At the LAK on r2SCAN geometries level, an O atom (bonded to 1 In and 2 Zn; 3.90 Å from the defect) at interstitial H (charge +1; as a hydroxyl; nearest metals Zn at 2.5 Å, In at 2.7 Å, Zn at 2.8 Å, Ga at 3.0 Å and Zn at 3.0 Å) in amorphous In-Ga-Zn oxide (In:Ga:Zn = 1:3:2) (remark: such values missed their lab check; a learned potential made the glass) shows a C_Q (e²qQ/h) of ¹⁷O of 4.95 MHz.

According to HSE06 ΔSCF on r2SCAN+rVV10 geometries, a C atom (in CH2O2; bonded to H and 2 O, and to C of the surface) of reacted HCOOH (turned into C2H5O2 (with CH3 from the slab, on Si)) on (101) surface of α-cristobalite SiO2 bearing 2.4 trimethylsiloxy and 2.4 OH groups per square nanometer (coverage 0.61 × 10¹⁴ cm⁻²) (remark: its lab check passed, but had no case like this; one of several forms of this termination; other products may be lower) has a C 1s BE (vs. E_vac of the adsorbate-free surface, one-point calibration to experiment) of 292.99 eV.

At the B2GP-PLYP-D3(BJ)//ωB97X-D3(BJ) level, the gas-phase dissociation SnCl(NH2) → SnCl + NH2 (remark: not checked against measurements) shows a D_0 of 3.25 eV.

At the PBEsol level, He_i migration in Mo (path: the lowest for long-range travel) (remark: this method missed its lab check) shows a lowest eigenvalue of the saddle-point elastic dipole tensor relative to the orientation-averaged ground state (positive for lattice expansion) of -1.1 eV, an intermediate principal value of the saddle-point elastic dipole tensor relative to the orientation-averaged ground state (positive = expansive) of 0.9 eV and a maximum eigenvalue of the elastic dipole difference P_saddle − ⟨P_gs⟩, with ⟨ ⟩ the average over orientations (positive = expansive) of 1.4 eV.

At the r2SCAN+rVV10 level, an unsupported 6-cation-layer (100) slab cleaved from ferroelectric o-HfO2 (Pca21) (polar axis ∥ c, biaxial strain ε = -3%, uncapped) (remark: not checked against measurements) shows a ⟨d_bond⟩ in cation layer 1 from the surface (both faces averaged) of 2.027 angstrom, a ⟨d_bond⟩ in cation layer 2 from the surface (both faces averaged) of 2.093 angstrom and a ⟨d_bond⟩ in cation layer 3 from the surface (both faces averaged) of 2.106 angstrom.

According to r2SCAN+rVV10, CoCp(CO)2 adsorbed on fluorinated wurtzite ZnO(10-10), with 11.9 F per nm² (coverage 0.75 per nm², intact) (remark: the surface is metastable, as it has a lower form; a bond of the surface opens) has a sum of the net atomic Bader charges over the adsorbate of 0.34 e and a vacuum-level change caused by the adsorbate of -1.94 eV.

According to B2GP-PLYP-D3(BJ)//ωB97X-D3(BJ), the gas-phase dissociative ionization e⁻ + Hf(OMe)4(CO) → Hf(OMe)4⁺ + CO + 2 e⁻ (remark: not checked against measurements) has a thermochemical onset at 0 K of 9.29 eV.

According to HSE06 on r2SCAN geometries, InGaZnO4 (R3m) containing 1.4×10²¹ cm⁻³ of Zr_Ga defects (11.1% of Ga sites) (gallium and zinc occupying different crystal layers, neutral dopant superlattice, r2SCAN cell parameters of the undoped host, SOC excluded) (remark: not checked against measurements) has an average energy above the valence band maximum of the Zr d level in the conduction band of 6.28 eV, a bottom of the Zr d level in the conduction band, measured from the valence band maximum of 6.15 eV, a high-energy edge of the zirconium d level in the conduction band, measured from the top of the valence band of 6.59 eV, an electron filling of the zirconium d level resonant with the conduction band of 0.0 % and a Zr character of the Zr d level in the conduction band of 59 %.

At the r2SCAN level, C segregant at the Σ11 (332)[1-10] STGB in fcc Cu (areal solute density 1/1.20 nm⁻²) (remark: only its sign was checked against measurements) shows a Rice-Wang strengthening energy per solute atom (positive = strengthening, negative = embrittling), solute in its most stable site on either fracture surface of 0.33 eV and a solute-induced change in work of separation, with the solute at its most stable site on either fracture surface of 0.04 J m-2.

At the PBEsol level, tetragonal (P42/nmc) Hf0.5Zr0.5O2 with Lu on 3.12% of the cation sites and Ta on 3.12% of the cation sites (stress-free, one quasi-random Hf15Zr15LuTaO64 cell) (remark: not checked against measurements) shows a tr(ε_∞)/3 of 5.38.

According to ωB97M-V/SMD//B3LYP-D4, the aqueous cleavage of the Si-N bond of Si(NH2)-NH at a corner of the cage Si4(NH)6, whose other corners bear H (a cluster model of silicon nitride) by water (3 additional explicit water molecules, pure water, direct pathway without an adduct, not the lowest path found) (remark: this method missed its lab check; ωB97M-V's Si-N barriers are far below those from measured etch rates) has a free energy of activation ΔG_act (25 °C, max. rise from reactants or any prior minimum) of 85.4 kJ/mol.

According to RPBE//rev-vdW-DF2, the reaction Al(C2H5)2(acac)* → Al(C2H5)(acac)* + C2H5* on Al/Ir-terminated IrAl(110) (acac: acetylacetonate) (remark: this method puts whole depositions too far uphill; a bond is so stretched that an adsorbate may be little more than its pieces) has a reaction energy for separately adsorbed reactants and products of -1.07 eV.

At the transition-state theory on rev-vdW-DF2//r2SCAN+rVV10 level, the reaction AlCl3 → AlCl2* + Cl* at a full inhibitor layer of (dimethylamino)trimethylsilane (bound by SiMe3(NMe2) → SiC5H14N* + ½ H2; 2.0 per nm²) on W (110), bare (1.48 nm² supercell, gas pressure 10 Pa) (remark: not checked against measurements; from a constrained structure, not a true saddle; other bonds change too; the inhibitors move aside, over an unknown barrier; the top may be a constrained point on the way into the layer; with estimated vibrations) shows a log10(k_rev/s⁻¹) at 250 °C of -1.9.

According to RPBE on rescaled rev-vdW-DF2 geometries, C_Si in RhSi(011) (MnP type, Si termination, depth 2.6 Å) (lattice constants ordered b < a < c) (remark: the same calculation in rev-vdW-DF2 missed its lab check on pure metals) has a ΔE_f(C_Si) vs. CH4(g) − 2 H2(g) and solid Si of 4.91 eV and a segregation energy E_seg with respect to the same type of site at a depth of 4.2 Å (negative if this site is favoured) of -0.40 eV.

At the PBEsol on HSE06 geometries level, the N_Si-Au_Si complex in Si (charge 0, spin 1, about C3v symmetry, nucleus: Au with 3 Si at 2.41 Å, part of the defect and with the most spin) (remark: transition-metal guests' couplings missed their lab check; the ground state is unsure; the orbital term is left out, and may be large) shows an A_iso(¹⁹⁷Au) of -19.6 MHz and an axial hyperfine constant b of the ¹⁹⁷Au nucleus (where A∥ = a + 2b) of -8.85 MHz.

According to rev-vdW-DF2 on r2SCAN+rVV10 geometries, the reaction Si-H + HF → Si-F + H2 of one molecule with one Si-H bond in hydrogenated silicon-rich silicon nitride (SRN, a-SiN:H, H atomic fraction 13%) represented by Si52N56H16 (one representative scissile bond of 1.48 Å, first coordination shells: 1 H and 3 N around the attacked Si, 1 Si around the leaving H) (remark: the same calculation in r2SCAN+rVV10 missed its lab check on reaction energies; the glass is a bond-switching model) has a reaction energy (relative to the gas-phase molecule and pristine glass, by-product in the gas phase, negative if exothermic) of -1.37 eV.